Computed values

A Si atom (in C3H9Si; bonded to 3 C, and to O of the surface) of the adsorbed product of the step O-H* + SiMe3Cl → O-SiMe3* + HCl on (101)-oriented α-cristobalite SiO2 with a single-silanol surface concentration of 4.9 × 10¹⁴ cm⁻² (areal coverage of 0.61 per square nanometer) was studied in r²SCAN ΔSCF on r²SCAN+rVV10 geometries (remark: its lab check passed, but had no case like this; the product may have lower forms), where its Si 2p3/2 binding energy (referenced to the vacuum level of the adsorbate-free surface, calibrated to one measured line) equals 106.42 eV, its ΔEB(Si 2p3/2) relative to the substrate line equals -2.22 eV, its Si 2p3/2 BE shift from the substrate line (initial-state part only) equals -1.94 eV and its Si 2p3/2 core-level shift from the substrate line (final-state part only) equals -0.28 eV.

tetragonal niobium copper silicide Nb4CuSi (space group P4/mcc) (at the r2SCAN equilibrium geometry) was studied in HSE06 + Boltzmann transport with a constant mean free path (remark: not checked against measurements), where its [ρ(B) − ρ(0)]/ρ(0) (orbital, B ⊥ J, mean of three axes, Bλ = 100 T nm) equals 3.1 %, its [ρ(B) − ρ(0)]/ρ(0) (orbital, B ⊥ J, mean of three axes, Bλ = 1000 T nm) equals 56 %, its orbital LMR at B × MFP = 100 T nm (mean of three axes) equals 1.1 % and its orbital LMR at B × MFP = 1000 T nm (mean of three axes) equals 18 %.

an isolated system of one neutral chlorine atom and one neutral arsenic atom (lowest electronic state found, head-on collision, vs. center-of-mass energy) was studied in scalar-relativistic r²SCAN (remark: not checked against measurements), where its distance of closest approach at 1 eV equals 1.659 angstrom, its distance of closest approach at 3 eV equals 1.593 angstrom, its distance of closest approach at 10 eV equals 1.452 angstrom, its distance of closest approach at 30 eV equals 1.258 angstrom, its distance of closest approach at 100 eV equals 0.990 angstrom and its distance of closest approach at 300 eV equals 0.734 angstrom.

Within ωB97M-V/SMD//B3LYP-D4, the second transition state for Ga–Sb bond cleavage in GaCl2(H2O)-SbH2 (GaSb cluster model) by HBr in aqueous solution (3 further explicit waters, etchant at 1 mol/L, its parts already together, a path on which the metal first binds the new group; at this point: H transfer) is found to have a Ga-Sb WBO (bond to leaving group) of 0.85, a partial charge on the central Ga from IAO population analysis of 0.52 e and an IAO partial charge of the leaving antimony atom of 0.55 e.

An O atom (bonded to 2 In and 1 Ga; 3.81 Å from the defect) at an O vacancy holding two H (charge 0; as two H on metals; the missing O was bonded to 2 In, 1 Ga and 1 Zn; nearest metals Ga at 1.7 Å, Zn at 2.0 Å, In at 2.2 Å, In at 2.6 Å and Zn at 3.3 Å) in melt-quenched amorphous InGaZnO4 (quench rate 3 K/ps) was studied in LAK on r²SCAN geometries (remark: such values missed their lab check; a learned potential made the glass), where its oxygen-17 quadrupolar coupling C_Q equals 5.45 MHz.

Within DFT (r2SCAN), rhenium on the silicon site in zinc-blende Ge0.5Si0.5 (ordered structure, -1 charge state) is found to have a distance of the rhenium atom from its nominal lattice position of 0.00 angstrom.

interstitial N inside the layer in free-standing monolayer ZrNCl (β) was studied in r²SCAN+rVV10 with spin–orbit coupling (remark: such values missed their lab check), where its double donor level (+2/+1) above Ev equals -0.43 eV, its double donor level (+2/+1) below Ec equals 2.63 eV, its charge-state transition energy E(+2/+1) on the absolute vacuum scale equals -7.38 eV, its transition level (+1/-1) above Ev equals 0.96 eV, its transition level (+1/-1) below Ec equals 1.23 eV and its charge-state transition energy E(+1/-1) on the absolute vacuum scale equals -5.98 eV.

Ag6/4H-SiC(0001):H (one H on each top-layer Si) (unreacted adsorbed state) was studied in HSE06+D3(BJ)//r²SCAN+rVV10 (remark: the same calculation in r2SCAN+rVV10 missed its lab check; a larger cell may hold a lower, longer shape), where its energy of the heaped or upright form less the flat-lying form equals 0.03 eV.